Crystal & Space group & Case & Theory & Remark & Result \\
\hline
C & - & sheet, +2% uniaxial strain in its plane, at right angles to a shortest lattice vector, other dimensions held & non-SCC DFTB+LJ (tight binding) & doubtful: the k-mesh, or the interpolation on it, may be too coarse & energy relative to the unstrained cell 12.64 meV/atom; uniaxial stress, positive in tension 7.779 N/m \\
hcp Cu & P6$_3$/mmc, #194 & -2.4% biaxial strain in the (11-20) plane & PET-OMat-S (machine-learned potential) & - & energy relative to the unstrained cell 7.986 meV/atom; mean in-plane stress, positive in tension -4.041 GPa \\
willemite-II Si$_3$N$_4$ & - & -3% biaxial strain in the (111) plane & GFN1-xTB (tight binding) & - & energy relative to the unstrained cell 26.08 meV/atom; mean in-plane stress, positive in tension -13.61 GPa \\
AlB$_5$N$_6$ & P$\bar{6}$2m, #189 & +3% uniaxial strain along [1-100] & rev-vdW-DF2 & - & energy relative to the unstrained cell 16.62 meV/atom; uniaxial stress, positive in tension 18.32 GPa \\